DFT results

monoclinic Hf5ZrN4 (space group Pm) was studied in rSCAN (remark: doubtful: it includes the strain energy of another functional's geometry), where its E_mix (ref. Hf3N2 and Zr3N2, both R-3m) equals 0.204 meV atom⁻¹.